A surface O atom (bonded to 2 Hf; accepting an H bond from O; 0.7 Å below the adsorbate-free surface's top heavy atom) beside reacted O3 (split into HO2 (with H from the slab, on Hf) and H2NO (with NH2 from the slab, with no bond to the surface)) on aminated monoclinic HfO2(001), with 3.8 bridging NH2 and 3.8 bridging OH per nm² (coverage 0.95 per nm²) was studied in r2SCAN+rVV10 (remark: the surface is metastable, as it has a lower form; other products may be lower), where its d_min(O–Hf) equals 1.99 angstrom, its distance from O to its farthest bonded Hf neighbor equals 2.01 angstrom and its H···A hydrogen-bond length (accepted from O) equals 1.59 angstrom.